Crystal; Space group; Case; Theory; Remark; Result; expt.
CoB; P-6m2; on the lattice of RuB; r²SCAN+SOC; -; "density of states within about 0.2 eV of the Fermi level 0.510 states/eV per atom; largest spin moment on one atom 1.155 μB; largest orbital moment on one atom, in size 0.035 μB"; -
Cl3F; Cmc2_1; -; rVV10; -; volume 23 Å³/atom; -
Sr4TeSe3; R-3m; -; DFT (PBEsol); -; mean electron mass 0.36 m_e; -
cesium gold fluoride (CsAuF5); C2/m; -; r2SCAN meta-GGA; -; "density of states within about 0.2 eV of the Fermi level 0.060 states/eV per atom; shear modulus (Hill average) 9.87 GPa; Young's modulus (Hill average) 25.58 GPa; Poisson's ratio (Hill average) 0.296; longitudinal speed of sound in a polycrystal 2.486 km/s; transverse speed of sound in a polycrystal 1.338 km/s"; -
BeTe; F-43m; +6.75% shear strain between [110] and [001]; HSE06 hybrid DFT; -; calculated smallest direct gap 3.657 eV; unstrained BeTe (F-43m): smallest direct gap 4.2 eV
intermetallic BaZn; R-3m; -; r2SCAN meta-GGA; -; "density 4.169 g/cm³; mean distance to the nearest neighbour 3.057 Å; lattice constant a 4.679 Å; lattice constant c 25.55 Å; shortest distance from Zn to another atom 2.701 Å"; -
SrCoO6I; P312; -; DFT (PBEsol); without LO-TO splitting; top optical phonon 674 cm-1; -
Cd4ZnS3Se2; R3m; -; Stillinger-Weber (force field); -; bulk modulus 62 GPa; -